First-principles data

According to rev-vdW-DF2, the band of the O-H stretch of weakly hydrogen-bonded OH bonded to Si (2 modes per cell) at the reacting site before the step O-H* + O-HfCl3* → (O)2HfCl2* + HCl (earlier: HfCl4 binds at O-H and loses Cl as HCl) on OH-terminated amorphous SiO2 (4.1 OH nm⁻²) (supercell cross-section 1.5 nm²) (remark: one small patch, and a learned potential made the glass) has a mean internuclear distance r of the bonds taking part in the stretch of 0.976 Å.
At the r2SCAN+rVV10//rev-vdW-DF2 level, the H-transfer step from adsorbed CH3C(CH2)CH2 to the W(110) surface, CH3C(CH2)CH2* → CH3C(CH)CH2* + H* (remark: the same calculation in rev-vdW-DF2 missed its lab check) shows a forward activation barrier from the adsorbed reactant of 0.46 eV.
At the scalar-relativistic r2SCAN level, an isolated neutral F–Si atom pair (lowest-energy state found, ratio of the interatomic potential to the unscreened nuclear repulsion) (remark: not checked against measurements) shows an interatomic screening function at 1.4 Å separation of -0.00395.
At the r2SCAN level, Os on Ga's site in wurtzite GaN in P63mc (net spin 1 μB at charge +2 and 0 μB at charge +1) (remark: such values missed their lab check) shows a ΔE_rel at q = +2, initial geometry q = +1 of 0.45 eV, a Huang–Rhys factor S for relaxation in charge state +2 from the geometry of charge state +1 of 9.2, an accepting-mode phonon energy ħΩ for charge state +2, along the +2/+1 configuration coordinate of 40 meV, a ΔE_rel at q = +1, initial geometry q = +2 of 0.46 eV, a Huang–Rhys factor S for relaxation in charge state +1 from the geometry of charge state +2 of 9.6 and an accepting-mode phonon energy ħΩ for charge state +1, along the +2/+1 configuration coordinate of 40 meV.
At the r2SCAN+rVV10 level, one Ar atom in Al3O3N glass (remark: not checked against measurements; a learned potential made the glass) shows an energy of solution at the energetically preferred site (w.r.t. the free gas, negative means bound, median of 5 model cells) of 1.94 eV and a median of the minimum-energy-site solution energies of 5 cells (ZPVE included, free gas as reference, negative means bound) of 1.98 eV.
At the r2SCAN+rVV10 level, an m-ZrO2 (011) slab in vacuum (P21/c, 8 cation layers) (surface loading of 3 NH3 for every 38 Å² of each face) (remark: the same calculation in HSE06 missed its lab check; sensitive to the arrangement of H; the k-mesh can miss a band edge) shows a depth of the bulk valence band maximum below the average of the two surface vacuum levels of 4.44 eV.
According to r2SCAN, Ru on B's site in TiB2 in P6/mmm (remark: not checked against measurements; may not be converged with the cell's size) has a solution energy of Ru relative to bulk Ru and bulk B of 7.36 eV.
According to CCSD(T)//PBE0-D3(BJ), the gas-phase reaction CH2CHCHCHCCH → CH2CHCCCCH + H2 (remark: not checked against measurements) has a molar reaction enthalpy at 298 K of 172.4 kJ mol⁻¹.
At the r2SCAN-D4//PBE0-D3(BJ) level, the gas-phase reaction SiFCl3 → SiFCl2 + Cl shows a bond dissociation enthalpy at 298 K of 455.9 kJ mol⁻¹.
At the harmonic transition-state theory on RPBE//rev-vdW-DF2 level, splitting of chemisorbed HF into fluorine and hydrogen adatoms on Ru(0001) pre-covered by fluorine at 9.8 atoms/nm² (cell cross-section 1.02 nm^2) (remark: the barrier may be too high, as the path starts above the reactants' lowest state; the layer rearranges into a higher form than its reference, and a lower one may exist) shows a log10 k_b (s⁻¹ per site, unit coverages) at 300 °C of 4.1 and a log10 of the reactive uptake coefficient at 300 °C, excluding site blocking by the layer of -14.0.
At the PBEsol level, vacancy-mediated niobium diffusion on the copper sublattice in fcc Cu (path: the lowest for long-range travel) (remark: a rival form or path lies close; this method missed its lab check) shows a lowest eigenvalue of the saddle-point elastic dipole tensor relative to the orientation-averaged ground state (positive for lattice expansion) of -1.6 eV, a ΔP_2 (ΔP_1 ≤ ΔP_2 ≤ ΔP_3), principal values of the saddle-point elastic dipole minus the orientation-averaged ground-state dipole, positive = expansive of 1.4 eV and a maximum eigenvalue of the elastic dipole difference P_saddle − ⟨P_gs⟩, with ⟨ ⟩ the average over orientations (positive = expansive) of 6.8 eV.
According to r2SCAN, the 10 O atoms (those within 4 Å of the defect) at an O vacancy (charge +2; the missing O was bonded to 2 Ga and 1 Zn; nearest metals Ga at 2.2 Å, Zn at 2.3 Å, Ga at 2.6 Å, Zn at 3.0 Å and Ga at 3.3 Å) in low-density amorphous structure of InGaZnO4 at 5.24 grams per cubic centimetre (remark: not checked against measurements; a learned potential made the glass; the structure isn't a minimum in HSE06; includes a lasting rearrangement of the glass; without the cell's charged background, about 0.2 eV higher per unit of positive charge) has a mean O 1s ΔBE (initial state, same atoms, defective minus defect-free) of -0.30 eV.
At the r2SCAN level, O bound to the Ti vacancy in cubic TiN in #225 (O adjacent to 3 Ti and 4 N) (remark: not checked against measurements) shows an interstitial O–vacancy binding energy without zero-point correction (positive = attractive) of 0.79 eV and an E_bind(O_i–vacancy) incl. ZPE (attraction positive) of 0.81 eV.
At the binary-encounter-Bethe (BEB) theory on Hartree-Fock orbitals with an ωB97M-V threshold level, gaseous Ru(OMe)3 (name: trimethoxoruthenium) (remark: not checked against measurements; its ionization threshold is unsure; Hartree-Fock's electronic state may differ from DFT's) shows a total electron-impact ionization cross section at 70 eV of 17.0 Å², a total electron-impact ionization cross section at 100 eV of 17.2 Å², a total electron-impact ionization cross section at 200 eV of 14.4 Å², a total electron-impact ionization cross section at 500 eV of 8.85 Å² and a total electron-impact ionization cross section at 1000 eV of 5.46 Å².
According to B2GP-PLYP-D3(BJ)//ωB97X-D3(BJ), TiCl(OH)⁺ formation from gas-phase TiCl2(OH) (e⁻ + TiCl2(OH) → TiCl(OH)⁺ + Cl + 2e⁻) (remark: not checked against measurements) has a reaction threshold energy from thermochemistry at 0 K of 12.11 eV.
At the r2SCAN+rVV10//rev-vdW-DF2 level, bond scission in CH3CH* giving CH3* and CH* on C49-TiSi2(021) terminated by Si atoms (lattice constants a < c < b) (remark: not checked against measurements) shows a reaction energy E_rxn, non-interacting separate adsorbates of -1.07 eV.
At the r2SCAN+rVV10 level, HfCl4 adsorbed on a full inhibitor layer of trimethoxy(phenyl)silane (bound by SiPh(OMe)3 + H* → SiC8H11O2* + CH4O; 2.5 per nm²) on a-HfO2 with a surface OH coverage of 6.7 per nm² (simulation cell cross-section 1.19 nm²) (remark: one patch of a glass that a learned potential made) shows a d(Hf_mol···O_inh), shortest of 2.30 Å, a precursor Hf height above the top non-hydrogen atom of the undisturbed layer of -0.4 Å and an adsorbate net charge from Bader analysis of -0.08 e.
According to HSE06 ΔSCF on r2SCAN+rVV10 geometries, a surface Al atom (bonded to 3 O, and to C of the adsorbate; 0.4 Å above the adsorbate-free surface's top heavy atom; one of 2 alike) beside intact adsorbed AlMe2(OiPr) on pristine α-Al2O3(0001) (adsorbed at a surface density of 0.73 × 10¹⁴ per cm²) (remark: its lab check passed, but had no case like this; its calibration, in a metal, may not carry over; at best metastable, as a reacted form is lower) has an Al 2p3/2 BE (vs. E_vac of the adsorbate-free surface, one-point calibration to experiment) of 78.80 eV.
At the ωB97M-V//ωB97X-D3(BJ) level, gaseous SF3Br (name: bromotrifluorosulfur) (remark: not checked against measurements; spin-contaminated) shows a negative-ion vertical detachment energy of 3.77 eV.
According to RPBE//rev-vdW-DF2, the O-transfer step from adsorbed CCO to the Rh(111) surface, CCO* → C2* + O* has a forward activation barrier from the adsorbed reactant of 3.08 eV.
At the harmonic transition-state theory on optB88-vdW//rev-vdW-DF2 level, the reaction C2* → 2 C* on Si-terminated hexagonal MoSi2(10-11) (remark: the same calculation in rev-vdW-DF2 missed its lab check on barriers; the surface itself rearranges; a lower path, on which other bonds change too, may exist) shows a log10 of the rate constant of the forward reaction in s⁻¹ at 200 °C of -8.7, a log10 of the rate constant of the forward reaction in s⁻¹ at 300 °C of -4.8, a log10 of the rate constant of the forward reaction in s⁻¹ at 400 °C of -2.0 and a log10 k_b (s⁻¹ per site, unit coverages) at 300 °C of -9.6.
At the binary-encounter-Bethe (BEB) theory on Hartree-Fock orbitals with an ωB97M-V threshold level, gaseous CoBr2 (name: cobalt dibromide) (remark: not checked against measurements; Hartree-Fock's electronic state may differ from DFT's) shows a total electron-impact ionization cross section at 12 eV of 0.320 Å², a total electron-impact ionization cross section at 15 eV of 2.21 Å², a total electron-impact ionization cross section at 20 eV of 4.92 Å², a total electron-impact ionization cross section at 30 eV of 8.09 Å², a total electron-impact ionization cross section at 50 eV of 10.4 Å² and a total electron-impact ionization cross section at 70 eV of 10.6 Å².
At the ωB97M-V/SMD//B3LYP-D4 level, aqueous Ge(GeH3)(OH)2-H (before any attack on the bond shown by the dash) shows a WBI(Ge–H_leaving) of 0.93, a q_IAO(central Ge) of 1.05 e, a leaving-hydrogen IAO charge of -0.10 e, a highest occupied molecular orbital (HOMO) energy of -9.793 eV and a LUMO level (possibly a diffuse orbital) of 1.009 eV.
According to r2SCAN on r2SCAN+rVV10 geometries, reacted GaMe3 (split into C2H6Ga (on Ge) and CH3 (on Si)) on Si0.5Ge0.5(100)-(2×1), with one H on each dimer atom (coverage 0.82 per nm²) (remark: one random arrangement of the alloy; other products may be lower) has an E_vac(with adsorbate) − E_vac(without adsorbate) of -0.43 eV.